First-principles data

Calculations on a CoRuMnV(110) slab [F$\bar{4}$3m] (t$_{film}$ = 8.2 Å) with r2SCAN (remark: doubtful) yield a calculated band gap of 0.00 eV. With PBEsol, we obtain for Zn$_{2}$SiF$_{8}$ [C2/m] an incompressibility of 76 GPa. With PBEsol, we obtain for a Cu$_{2}$RhHf$_{3}$(101) slab [P4/mmm] (t$_{film}$ = 9.2 Å) a work function of 3.96 eV. With r2SCAN, we obtain for TiBi4 [C2/c] a DOS within ~0.4 eV of E$_{F}$ of 0.727 states/eV per atom. Calculations on Bi$_{2}$RhY [P4/nmm] with BEEF-vdW yield a DOS within ~0.4 eV of E$_{F}$ of 0.677 states/eV per atom. Calculations on a neutral Si vacancy (site 6 of 7) in GeSi$_{13}$ [Imm2] (Ge-rich environment, 70 atoms per supercell) with r2SCAN yield a formation energy E$_{f}$ of 3.61 eV. With HISS+SOC, we obtain for a PdPt$_{2}$Ti$_{2}$(100) slab [P4/mbm] (t$_{film}$ = 14.6 Å) a calculated band gap of 0.00 eV. With r2SCAN, we obtain for a neutral K interstitial in InKO$_{2}$ [R$\bar{3}$m] (28-site supercell, all Δμ = 0 relative to the elemental phases) a formation energy E$_{f}$ of 4.67 eV.